Calculated properties

1. In₃Rh₂La₂ [C2/m], (100) face, 9.4 Å slab: r2SCAN+SOC vacuum work function 3.2 eV
2. Ti3Mo [Imma], (110) surface, 9.0 Å film: PBEsol vacuum work function 4.4 eV
3. Zn₆AgPt₅ [Cmmm], (010) face, 18.0 Å slab: vdW-DF2 vacuum work function 5.1 eV
4. Mg3Y3PtSi2 [P-62m], (10-10) surface, 6.2 Å film: HSE06 vacuum work function 3.0 eV
5. CuPdHf, film, in (110) orientation,, thickness ~7 Å, Zn replacing the outermost Cu atoms: PBEsol vacuum work function 4.6 eV
6. TiTa2Te4 [C2/m], (110) surface, 6.9 Å film: PBEsol vacuum work function 4.5 eV
7. FeMnLaSi₂ [I-4m2], (100) face, 5.9 Å slab: r2SCAN vacuum work function 3.7 eV
8. NiFe₃ [R-3m], (0001) face, 4.8 Å slab: r2SCAN+rVV10 vacuum work function 4.2 eV
9. GaPtGe [F-43m], (110) face, 6.3 Å slab: HSE06 vacuum work function 4.7 eV
10. Pd₂Nb, film, in (010) orientation,, thickness ~10 Å, Pt replacing the outermost Pd atoms: PBEsol vacuum work function 4.7 eV
11. Cu₂NiMn [I4/mmm], (100) face, 7.0 Å slab: HSE06 vacuum work function 3.9 eV
12. NiCo₂TiSi₂ [Pmn2₁], (100) face, 5.4 Å slab: LDA vacuum work function 4.8 eV
13. RuY₃Ba [Pmma], (001) face, 19.9 Å slab: HSE06 vacuum work function 2.7 eV
14. SnLaSe [P4/nmm], (100) face, 16.7 Å slab: BEEF-vdW vacuum work function 3.9 eV
15. Al₃PtHf₃Ge₂ [P-62m], (10-10) face, 5.9 Å slab: r2SCAN vacuum work function 3.6 eV
16. BiZrHf [I4mm], (110) face, 10.6 Å slab: optB86b-vdW vacuum work function 3.9 eV